Q: What does PBEsol give for Cr<sub>2</sub>VTe<sub>4</sub> (space group #12)?
A: The magnetic moment per atom is 1.28 μ_B/atom.

Q: What does rev-vdW-DF2 give for a Ta<sub>2</sub>MoCo(110) slab (space group #225) (slab thickness = 6.7 Å)?
A: The magnetic moment per atom is 0.08 μ_B/atom.